Within r²SCAN+rVV10//rev-vdW-DF2, the reaction Si3H8* → SiH3SiHSiH3* + H* on Co/Si-terminated CoSi(100) precovered with 3.2 Me-amd per nm² (1.56 nm² cell, Me-amd: N,N'-dimethylacetamidinate) (remark: the same calculation in rev-vdW-DF2 missed its lab check on clean surfaces' barriers; it may split as it lands; the layer has a lower arrangement that the search missed; the barrier may be far too high, as the path may not begin at the reactant's lowest pose; the slab's lower magnetic state isn't used) is found to have an activation energy from the adsorbed reactant of 0.75 eV. Within harmonic transition-state theory on optB88-vdW//rev-vdW-DF2, the reaction MoOCl* → MoCl* + O* on Mo/Si-terminated tetragonal MoSi2(110) (remark: the same calculation in rev-vdW-DF2 missed its lab check on barriers; the saddle has no imaginary mode on a rigid slab) is found to have a log10 k_fwd (s⁻¹) at 200 °C of -0.5, a log10 k_fwd (s⁻¹) at 300 °C of 1.8, a log10 k_fwd (s⁻¹) at 400 °C of 3.5 and a 300 °C reverse rate constant per site at unit coverages, log10(k/s⁻¹) of 7.4. Within r²SCAN with semicore states, a Zn atom (bonded to 5 O at 1.97 to 2.47 Å) in a-Ga-Zn-O (cation ratio Ga:Zn = 1:2) (sample 4, generated by quenching, no defect introduced) (remark: such values missed their lab check; a learned potential made the glass) is found to have a ⁶⁷Zn quadrupolar coupling constant C_Q of 18.6 MHz. The band of the bend of OH bonded to Hf and Si (one mode per cell) at the reacting site after the step O-HfCl3* + MeOH → O-HfCl2(OMe)* + HCl (earlier: HfCl4 binds at O-H and loses Cl as HCl) on alpha-cristobalite SiO2 (101) surface carrying 4.9 × 10¹⁴ single silanols/cm² (cell area 1.6 nm²) was studied in rev-vdW-DF2 (remark: not checked against measurements; the product may have lower forms), where its I_IR per cell (E ⊥ surface) equals 150 km/mol. An O atom (neighbours Zn at 1.94 Å (which has 4 O), In at 2.17 Å (5 O), In at 2.28 Å (5 O), In at 2.33 Å (5 O)) in a-In-Zn-O (cation ratio In:Zn = 2:1) (undefected host, quenched structure no. 3, broadening width 1 eV, energies corrected to reproduce the experimental peak in ZnO) was studied in r²SCAN with a full core hole (remark: such values missed their lab check; a learned potential made the glass), where its onset energy of the oxygen K-edge NEXAFS spectrum at the 0.25 Mb level equals 531.43 eV, its O K-edge XAS intensity-weighted average energy (IWAE, 528–548 eV) equals 538.40 eV, its energy of the 1st of 5 peaks in the oxygen K-edge X-ray absorption spectrum equals 533.3 eV, its O K-edge NEXAFS peak energy (2nd peak out of 5) equals 537.2 eV, its O K-edge photoabsorption peak location (no. 3 of 5) equals 539.9 eV and its energy of the 4th of 5 peaks in the oxygen K-edge X-ray absorption spectrum equals 542.6 eV. Within r²SCAN, crystalline InGaZnO4 (R3m) at a substitutional Re doping level of 1.4×10²¹/cm³ (In-site fraction 11.1%) (host crystal with unmixed Ga and Zn layers at its undoped r2SCAN lattice constants, regularly spaced neutral dopants, without spin-orbit effects) (remark: the same calculation in HSE06 missed its lab check) is found to have an E_F − E_VBM of 3.041 eV, an optical band gap widening of 1.303 eV, an electron optical effective mass of 0.523 m_e and an unscreened plasma frequency of 1.90 eV. a Ge dangling bond (backed by three Ge) near the interface of SiO2 on Ge(001) (1.1 Å into the Ge from interface 2, total charge 0, reaction: Ge• + H2O → Ge-OH + H) was studied in r²SCAN (remark: one path at one site in one model; the released atom ends up bonded, not free; a higher saddle may be missing; not checked against measurements), where its E_TS − E_IS equals 1.72 eV and its backward barrier equals 0.67 eV. Within ωB97M-V//ωB97X-D3(BJ), the gas-phase protolysis MoBr4 + HCOOH → Mo(HCOO)Br3 + HBr (remark: this method missed its lab check on transition metals' reaction enthalpies) is found to have a heat of reaction ΔH at 298 K of 17.0 kJ/mol, a reaction free energy ΔG at 100 °C and 1 bar of 20.8 kJ/mol, a reaction free energy ΔG at 200 °C and 1 bar of 21.2 kJ/mol, a reaction free energy ΔG at 300 °C and 1 bar of 21.3 kJ/mol and a reaction free energy ΔG at 400 °C and 1 bar of 21.2 kJ/mol. The reaction Si-O + NH3 → Si-NH2 + H-O of one molecule with one Si-O bond in amorphous HfSiO4 (at one 1.62 Å bond picked as typical, with the attacked Si bonded to 4 O, and the leaving O to 2 Si at an angle of 133° to the bond) was studied in r²SCAN+rVV10 (remark: this method missed its lab check on reaction energies; a learned potential made the glass; other bonds change too; the search is unsure in glasses with a metal; the search may have missed a lower form), where its energy of reaction from the separated gas molecule and glass, negative when energetically favored equals -0.61 eV. the gas-phase ion-pair formation e⁻ + PGMEA → CH3OCH2C(CH3)OC(O)CH3⁺ + H⁻ + e⁻ (parent molecule: 1-methoxy-2-propyl acetate) was studied in CCSD(T)//ωB97X-D3(BJ) (remark: not checked against measurements), where its thermochemical reaction threshold ΔE(0 K) equals 9.68 eV. Within r²SCAN with HSE06 band edges, a Be-for-Ca substitution in CaF2 (calcium fluoride) (space group Fm-3m) (remark: a further charge may be stable) is found to have a maximum stable charge state of 0.00 e and a lower limit of the stable charge states of -2 e. A Hf-for-Ga substitution complexed with a Li-for-Ga substitution in monoclinic gallium(III) oxide (charge 0, spin 1/2, on the Ga site with 6 O at a mean 2.00 Å and the Ga site with 6 O at a mean 2.00 Å, about C1 symmetry, nucleus: Ga with 4 O at 1.81 to 1.90 Å, 1.9 Å from the atom with the most spin) was studied in HSE06 (remark: the isotropic part lacks core polarization), where its isotropic hf interaction constant a of ⁶⁹Ga equals -85.6 MHz and its Ga-69 dipolar hyperfine constant A_dip (A∥ = A_iso + 2A_dip) equals 2.34 MHz.